DFT results

r2SCAN+rVV10 run on Ru(0001) surface with a 1/4 ML p(2×2) oxygen adlayer in hcp hollow sites, O atom (bonded to C, and to Ru of the surface) of intact adsorbed CO2, surface concentration Γ = 0.99 nm⁻² finished: r(O-C) = 1.17 Å, adsorbate–surface O–Ru bond length = 2.40 Å, height above the topmost non-hydrogen atom of the adsorbate-free surface = 1.2 Å
r2SCAN+rVV10 run on clean W(110) surface, O atom (in C8H10O2Ru; bonded to C, and to 2 W of the surface) of the adsorbed product of the step Ru(dmbd)(CO)3 → Ru(dmbd)(CO)2* + CO* (dmbd = 2,3-dimethylbutadiene), surface concentration Γ = 0.88 nm⁻² (remark: the product may have lower forms) finished: r(O-C) = 1.36 Å, shortest adsorbate–surface O–W distance = 2.15 Å, length of the longest bond from oxygen to surface tungsten = 2.24 Å, height above the topmost non-hydrogen atom of the adsorbate-free surface = 1.7 Å
PBEsol at r2SCAN's lattice run on 4H-SiC, O(i)-O(C) pair, 4H polytype, charge state +2, point group Cs finished: O–C bond length at the defect = 1.446 Å, mean O–Si bond length (3 bonds, defect O atom nearest to Si) = 1.824 Å
r2SCAN+rVV10 run on a-Al2O3 functionalized with OH at 7.2 groups/nm², O atom (bonded to C, and to Al of the surface) of intact adsorbed acetic acid, surface concentration Γ = 0.90 nm⁻² (remark: one small patch, and a learned potential made the glass; the surface is metastable, as it has a lower form) finished: r(O-C) = 1.25 Å, adsorbate–surface O–Al bond length = 1.90 Å, height above the topmost non-hydrogen atom of the adsorbate-free surface = 0.0 Å
r2SCAN+rVV10 run on NH2/NH-terminated β-Si3N4(0001) with 6.0 NH2 nm⁻² and 6.0 NH nm⁻², O atom (in C5H13O2Si; bonded to C and Si; one of 2 alike) of the adsorbed product of the step N-H* + Si(nPr)(OMe)3 → N-Si(nPr)(OMe)2* + MeOH, surface concentration Γ = 0.67 nm⁻² (remark: the product may have lower forms) finished: r(O-C) = 1.42 Å, r(O-Si) = 1.64 Å, height above the topmost non-hydrogen atom of the adsorbate-free surface = 2.5 Å
r2SCAN+rVV10 run on RuAl(110) (clean surface), O atom (bonded to C, and to Al and Ru of the surface) of intact adsorbed CF3COOH, surface concentration Γ = 1.00 nm⁻² finished: r(O-C) = 1.36 Å, adsorbate–surface O–Al bond length = 1.93 Å, adsorbate–surface O–Ru bond length = 2.23 Å, height above the topmost non-hydrogen atom of the adsorbate-free surface = 1.6 Å
r2SCAN+rVV10 run on amorphous SiO2 with 4.1 OH per nm², O atom (in CO2; bonded to C) of reacted CO2 (inserted into a surface Si-O bond), coverage 0.69 per nm² (remark: one small patch, and a learned potential made the glass; the surface is metastable, as it has a lower form; other products may be lower) finished: r(O-C) = 1.20 Å, height above the topmost non-hydrogen atom of the adsorbate-free surface = -0.9 Å
r2SCAN+rVV10 run on GaN(10-10) (clean surface), O atom (in C5H7O2; bonded to C, and to Ga of the surface; one of 2 alike) of reacted acetylacetone (enol) (split into C5H7O2 (on Ga) and H (on N)), surface concentration Γ = 1.01 nm⁻² (remark: other products may be lower) finished: r(O-C) = 1.27 Å, adsorbate–surface O–Ga bond length = 1.90 Å, height above the topmost non-hydrogen atom of the adsorbate-free surface = 1.8 Å
r2SCAN+rVV10 run on OH/H-terminated Si0.5Ge0.5(100) (OH on Si and H on Ge of each dimer, alternating sides along the row), O atom (in C2H4O2; bonded to C, and to Si of the surface) of reacted acetic acid (inserted into a surface Ge-Si bond), surface concentration Γ = 0.82 nm⁻² (remark: one random arrangement of the alloy; other products may be lower) finished: r(O-C) = 1.40 Å, adsorbate–surface O–Si bond length = 1.66 Å, height above the topmost non-hydrogen atom of the adsorbate-free surface = -0.4 Å
r2SCAN+rVV10 run on gaseous 4-methylamino-3-penten-2-one (Hacnac), O atom (bonded to C; accepting an H bond from N), free molecule finished: r(O-C) = 1.25 Å, r(H···A) as hydrogen-bond acceptor from N–H = 1.74 Å
r2SCAN+rVV10 run on dimerized Si(100) (2×1) with a monolayer of H, one on each dimer atom, O atom (in C5H6F3O2; bonded to C, and to Si of the surface; accepting an H bond from O) of reacted trifluoroacetylacetone (enol) (turned into C5H6F3O2 (with H from the slab, on Si)), surface concentration Γ = 0.85 nm⁻² (remark: other products may be lower) finished: r(O-C) = 1.43 Å, adsorbate–surface O–Si bond length = 1.68 Å, r(H···A) as hydrogen-bond acceptor from O–H = 1.84 Å, height above the topmost non-hydrogen atom of the adsorbate-free surface = 1.5 Å
r2SCAN+rVV10 run on hydroxylated (-111) face of monoclinic-phase HfO2 bearing 2.3 terminal and 2.3 bridging OH groups per square nanometer, O atom (bonded to C) of intact adsorbed W(CO)6, surface concentration Γ = 0.76 nm⁻² (remark: a bond of the surface opens) finished: r(O-C) = 1.15 Å, height above the topmost non-hydrogen atom of the adsorbate-free surface = 4.5 Å
r2SCAN+rVV10 run on bare Cu(111), O atom (in CO; bonded to C) of reacted Fe(CO)5 (split into C4FeO4 (on Cu) and CO (on Cu)), coverage 1.14 per nm² (remark: other products may be lower) finished: r(O-C) = 1.16 Å, height above the topmost non-hydrogen atom of the adsorbate-free surface = 2.6 Å
r2SCAN+rVV10 run on (2×2)-O_fcc/Ir(111) at θ_O = 0.25, O atom (in CO; bonded to C) of reacted COS (split into CO (on Ir) and S (on Ir)), surface concentration Γ = 0.98 nm⁻² (remark: other products may be lower) finished: r(O-C) = 1.15 Å, height above the topmost non-hydrogen atom of the adsorbate-free surface = 1.9 Å
r2SCAN+rVV10 run on bare Mo(110), O atom (bonded to C, and to Mo of the surface) of intact adsorbed benzaldehyde, coverage 0.89 per nm² finished: r(O-C) = 1.36 Å, adsorbate–surface O–Mo bond length = 1.98 Å, height above the topmost non-hydrogen atom of the adsorbate-free surface = 2.1 Å
r2SCAN+rVV10 run on GaAs(110) (clean surface), O atom (bonded to C, and to Ga of the surface) of intact adsorbed acetic acid, surface concentration Γ = 0.74 nm⁻² finished: r(O-C) = 1.24 Å, adsorbate–surface O–Ga bond length = 2.04 Å, height above the topmost non-hydrogen atom of the adsorbate-free surface = 1.0 Å